Computed values

Q: What does DFT-r2SCAN give for Sr16AuTi6TaO32 (space group P4/mmm)?
A: The energy of formation is -3.14 eV/atom.

Task: estimate the DFT-r2SCAN result for Mn2Pt2Cu3 (space group C2/m).
Answer: energy of formation -0.34 eV/atom

Task: estimate the DFT-r2SCAN result for CuAsTe (space group Pnma).
Answer: energy of formation -0.07 eV/atom

Task: estimate the DFT-r2SCAN result for CsTa3WSi8N16 (space group P-6m2).
Answer: energy of formation -1.20 eV/atom

Q: What does DFT-r2SCAN give for HfCoH2 (space group Cmcm)?
A: The energy of formation is -0.41 eV/atom.

Task: estimate the DFT-r2SCAN result for Ru2Pt3Au2 (space group Pnma).
Answer: energy of formation 0.03 eV/atom

Q: What does DFT-r2SCAN give for MgZn2Be3S6 (space group Pna2_1)?
A: The energy of formation is -1.19 eV/atom.

Q: What does r2SCAN+rVV10 give for Ga2WN4 (space group R-3)?
A: The energy of formation is -0.51 eV/atom.

Task: estimate the DFT-r2SCAN result for Ir4Cu2Ga9 (space group P31m).
Answer: energy of formation -0.39 eV/atom

Q: What does r2SCAN+rVV10 give for CaHf3N4 (space group Pm-3m)?
A: The energy of formation is -1.89 eV/atom.

Q: What does DFT-r2SCAN give for CsTa68S8 (space group Cmmm)?
A: The energy of formation is -0.23 eV/atom.

Q: What does DFT-r2SCAN give for NaTi9Ta4NS25 (space group P1)?
A: The energy of formation is -1.41 eV/atom.

Q: What does DFT-r2SCAN give for BiAl2SbO6 (space group P-4)?
A: The energy of formation is -2.31 eV/atom.

Q: What does r2SCAN+rVV10 give for Nd11As12Se11 (space group Pm)?
A: The energy of formation is -1.63 eV/atom.

Task: estimate the DFT-r2SCAN result for Sr2RuO4 (SRO214) (space group Pbam).
Answer: energy of formation -2.27 eV/atom

Task: estimate the HSEsol result for Zn30OTe23S6 (space group P1).
Answer: energy of formation -0.64 eV/atom